Computed values

With spin-polarised G0W0@HSE06, we obtain for Al3 Mn1 Sb3 Se1 (R3m) (start: HSE06) an E(lowest unoccupied d) − E_CBM (G₀W₀/HSE06) of 0.90 eV.